Simulation summary

Crystal  Symmetry  Theory  Formation energy [eV atom⁻¹]
In19AlSb4As16  P1  HSE06  -0.32
FeAs3  P21/c, no. 14  r²SCAN  -0.06
Zn3Ge5Re4O6N10  R3m, no. 160  r²SCAN  -0.75
Bi2Pt3Te4  P-3m1  r2SCAN+D4  -0.38